Within DFT (r2SCAN), Pt2SbS4 (I41/a) is found to have a λ_dip (reflectance) of 740 nm and a reflectivity at the dip wavelength of 34 %.